Simulation summary

| Formula | Space group | Method | Vacuum work function [eV] |
|---|---|---|---|
| (231) VAu₄ surface | I4/m | r2SCAN | 4.81 |